Calculated properties

harmonic transition-state theory on RPBE//rev-vdW-DF2 run on cyclo[C(CH₂CH₃)CH₂CH₂CH₂CH₂CH]* + * → cyclo[C(CH₂CH₃)CH₂CH₂CH₂CHCH]* + H* over Mo(111) finished: log10(k_rev/s⁻¹) at 300 °C, per site at unit coverages = 6.8, log10 of the reactive sticking coefficient at 300 °C = -9.0
harmonic transition-state theory on RPBE//rev-vdW-DF2 run on elementary step Ru(C₂H₅)Cl(CO)₃* + * → RuCl(CO)₃* + C₂H₅* on Ru(0001) (remark: only an estimate, as no saddle converged) finished: log10(k_rev/s⁻¹) at 300 °C, per site at unit coverages = -3.2